Compound, Space group, Case, Method, Remark, Average DOS within approximately ±0.2 eV of the Fermi level [states/eV per atom]
tetragonal Ge₃NaPt, No. 107, at the lattice parameters of SrPtGe₃, DFT-PBEsol, doubtful, 0.390
CdSnS2, P4mm, -, DFT (LDA), doubtful, 0.152